DFT results

formula	symmetry	functional	remark	Nb2AlC–Nb2SiC mixing energy (P63/mmc endmembers as reference) [meV atom⁻¹]
Nb12AlSi5C6	P-62m	r²SCAN+rVV10	doubtful: it includes the strain energy of another functional's geometry	10.62